DFT results

DFT (LDA) predicts that Ni$_{3}$Pt$_{6}$Nb$_{2}$Sc (C2/m) (remark: doubtful: it includes the strain energy of another functional's geometry) has a ΔH$_{mix}$ relative to ScPt$_{2}$Ni (P4/mmm) and NbPt$_{2}$Ni (P4/mmm) of -62.39 meV/atom.